Calculated properties

Q: What does r²SCAN give for Sr3NiAu in C2/m?
A: The E_form is -0.31 eV per atom.

Q: What does r²SCAN give for Pt3In7 in Im-3m?
A: The Pt 5d PDOS at EF (states/eV/Pt atom) is 0.090, the In 5s PDOS at EF (states/eV/In atom) is 0.049 and the In 5p PDOS at EF (states/eV/In atom) is 0.17.

Q: What does r²SCAN give for ScPd2Cu2 in C2/m?
A: The density of states at the Fermi energy is 0.47 per eV per atom.

Q: What does r²SCAN give for CaFeCoC2 in I-4m2?
A: The iron 3d occupation number per atom is 6.8, the occupied Fe 3d band center relative to the Fermi level is -2.57 eV, the cobalt 3d occupation number per atom is 7.8, the occupied Co 3d band center relative to the Fermi level is -2.74 eV, the carbon 2p occupation number per atom is 3.5 and the occupied C 2p band center relative to the Fermi level is -4.70 eV.